crystal & space group & method & remark & formation energy [eV atom⁻¹] \\
\hline
HfNb2TiO8 & Imm2 & DFT-HSE06 & doubtful: it includes the strain energy of another functional's geometry & -2.91 \\